Simulation summary

Calculations on one impact of a neutral 25 eV Xe atom on Si(100)-(2×1), with one Cl on each dimer atom (incident along the normal, aimed at a point 0.1 Å from the highest Si atom, on a line that passes 0.75 Å from Cl 1.9 Å above the top and 0.10 Å from Si at the top, slab at 0 K, depths below the host's highest atom, negative above it) with r2SCAN molecular dynamics (remark: one trajectory, not a mean) yield a depth coordinate of the projectile at time 63.2 fs of -2.73 Å, a depth coordinate of the projectile at time 81.3 fs of -2.12 Å, a depth coordinate of the projectile at time 201.2 fs of -0.10 Å, a depth coordinate of the projectile at time 363.2 fs of -1.73 Å, a depth coordinate of the projectile at time 459.2 fs of -3.58 Å and a depth coordinate of the projectile at time 579.2 fs of -6.00 Å.

Calculations on one impact of a neutral 50 eV Ar atom on trimethylsilylated amorphous SiO2 (2.1 OSiMe3 and 2.1 OH per nm²) (incident along the normal, on a line that passes 1.65 Å from H 1.5 Å above the top and 0.92 Å from O 1.2 Å below the top, slab at 0 K, depths below the host's highest atom, negative above it) with r2SCAN molecular dynamics (remark: the slab is thin for this impact; one trajectory, not a mean; a learned potential made the glass) yield a depth coordinate of the projectile at time 26.2 fs of -0.10 Å, a depth coordinate of the projectile at time 29.8 fs of 0.37 Å, a depth coordinate of the projectile at time 73.1 fs of 3.74 Å, a depth coordinate of the projectile at time 162.6 fs of 6.74 Å, a depth coordinate of the projectile at time 278.9 fs of 10.26 Å and a depth coordinate of the projectile at time 393.7 fs of 14.00 Å.